Calculated properties

Within DFT-r2SCAN, orthorhombic Ca-Pd-In compound Ca3Pd3In in No. 63 is found to have a spectral width of the hyperbolic regime of 0.00 eV and a mean imaginary dielectric constant ε₂ due to interband transitions at wavelengths of 800 to 2500 nm of 39.

Within DFT-r2SCAN, LaNiRh2 in R-3m is found to have a spectral width of the hyperbolic regime of 0.00 eV and a mean imaginary dielectric constant ε₂ due to interband transitions at wavelengths of 800 to 2500 nm of 59.

tetragonal Zr-Zn compound ZrZn8 in No. 139 was studied in DFT-r2SCAN, where its spectral width of the hyperbolic regime equals 0.00 eV and its mean imaginary dielectric constant ε₂ due to interband transitions at wavelengths of 800 to 2500 nm equals 41.

Within DFT-r2SCAN, trigonal YMg2As2 (yttrium magnesium arsenide) in No. 164 is found to have a spectral width of the hyperbolic regime of 0.87 eV and a mean imaginary dielectric constant ε₂ due to interband transitions at wavelengths of 800 to 2500 nm of 4.1.

tetragonal Hf-Rh-Zn compound Hf3RhZn2 in No. 123 was studied in DFT-r2SCAN, where its spectral width of the hyperbolic regime equals 0.00 eV and its mean imaginary dielectric constant ε₂ due to interband transitions at wavelengths of 800 to 2500 nm equals 33.

orthorhombic Ca-Zn-Sn compound Ca2Zn3Sn in No. 69 was studied in DFT-r2SCAN, where its spectral width of the hyperbolic regime equals 0.00 eV and its mean imaginary dielectric constant ε₂ due to interband transitions at wavelengths of 800 to 2500 nm equals 36.

Within DFT-r2SCAN, tetragonal Ba-Au-Sn compound BaAu2Sn4 in No. 136 is found to have a spectral width of the hyperbolic regime of 0.00 eV and a mean imaginary dielectric constant ε₂ due to interband transitions at wavelengths of 800 to 2500 nm of 51.

Within DFT-r2SCAN, orthorhombic Ba-Sr-In compound BaSr5In6 in No. 65 is found to have a spectral width of the hyperbolic regime of 0.00 eV and a mean imaginary dielectric constant ε₂ due to interband transitions at wavelengths of 800 to 2500 nm of 22.

tetragonal Ba-Au-Al-Sn compound Ba2Au4AlSn3 in No. 115 was studied in DFT-r2SCAN, where its spectral width of the hyperbolic regime equals 0.00 eV and its mean imaginary dielectric constant ε₂ due to interband transitions at wavelengths of 800 to 2500 nm equals 25.

Within DFT-r2SCAN, CaRh2In2 in P4/mbm is found to have a spectral width of the hyperbolic regime of 0.00 eV and a mean imaginary dielectric constant ε₂ due to interband transitions at wavelengths of 800 to 2500 nm of 23.

orthorhombic Y-Zn-Ga compound Y3Zn2Ga9 in No. 71 was studied in DFT-r2SCAN, where its spectral width of the hyperbolic regime equals 0.00 eV and its mean imaginary dielectric constant ε₂ due to interband transitions at wavelengths of 800 to 2500 nm equals 54.

Within DFT-r2SCAN, orthorhombic Sc-Mg compound ScMg2 in No. 63 is found to have a spectral width of the hyperbolic regime of 0.00 eV and a mean imaginary dielectric constant ε₂ due to interband transitions at wavelengths of 800 to 2500 nm of 40.

Within DFT-r2SCAN, monoclinic Ta-Nb-Ru compound Ta2Nb3Ru2 in No. 12 is found to have a spectral width of the hyperbolic regime of 0.00 eV and a mean imaginary dielectric constant ε₂ due to interband transitions at wavelengths of 800 to 2500 nm of 58.

tetragonal Ba-Zn-In-Al compound Ba2Zn3In4Al in No. 115 was studied in DFT-r2SCAN, where its spectral width of the hyperbolic regime equals 0.00 eV and its mean imaginary dielectric constant ε₂ due to interband transitions at wavelengths of 800 to 2500 nm equals 22.

tetragonal Sr-Pd-In compound SrPd4In8 in No. 139 was studied in DFT-r2SCAN, where its spectral width of the hyperbolic regime equals 0.00 eV and its mean imaginary dielectric constant ε₂ due to interband transitions at wavelengths of 800 to 2500 nm equals 45.

orthorhombic Ca-Y-Pd-Al compound CaYPd2Al4 in No. 38 was studied in DFT-r2SCAN, where its spectral width of the hyperbolic regime equals 0.00 eV and its mean imaginary dielectric constant ε₂ due to interband transitions at wavelengths of 800 to 2500 nm equals 31.

tetragonal Sc-Zr-Sn compound ScZr2Sn in No. 123 was studied in DFT-r2SCAN, where its spectral width of the hyperbolic regime equals 0.00 eV and its mean imaginary dielectric constant ε₂ due to interband transitions at wavelengths of 800 to 2500 nm equals 47.

Within DFT-r2SCAN, orthorhombic Ag-Zn-Al compound AgZnAl6 in No. 38 is found to have a spectral width of the hyperbolic regime of 0.00 eV and a mean imaginary dielectric constant ε₂ due to interband transitions at wavelengths of 800 to 2500 nm of 44.

Within DFT-r2SCAN, tetragonal Zn-In-Ga compound ZnInGa5 in No. 123 is found to have a spectral width of the hyperbolic regime of 0.00 eV and a mean imaginary dielectric constant ε₂ due to interband transitions at wavelengths of 800 to 2500 nm of 93.

Within DFT-r2SCAN, orthorhombic Sc-Zr-Rh compound ScZr2Rh in No. 71 is found to have a spectral width of the hyperbolic regime of 0.00 eV and a mean imaginary dielectric constant ε₂ due to interband transitions at wavelengths of 800 to 2500 nm of 39.

tetragonal CaNiAuSi2 (calcium nickel gold silicide) in No. 119 was studied in DFT-r2SCAN, where its spectral width of the hyperbolic regime equals 0.00 eV and its mean imaginary dielectric constant ε₂ due to interband transitions at wavelengths of 800 to 2500 nm equals 25.

monoclinic La-Ir-Zn compound La3IrZn3 in No. 12 was studied in DFT-r2SCAN, where its spectral width of the hyperbolic regime equals 0.00 eV and its mean imaginary dielectric constant ε₂ due to interband transitions at wavelengths of 800 to 2500 nm equals 42.

Within DFT-r2SCAN, monoclinic Hf2NiGe (hafnium nickel germanide) in No. 11 is found to have a spectral width of the hyperbolic regime of 0.00 eV and a mean imaginary dielectric constant ε₂ due to interband transitions at wavelengths of 800 to 2500 nm of 34.

tetragonal Mg-Ga-Al compound MgGa5Al in No. 123 was studied in DFT-r2SCAN, where its spectral width of the hyperbolic regime equals 0.00 eV and its mean imaginary dielectric constant ε₂ due to interband transitions at wavelengths of 800 to 2500 nm equals 67.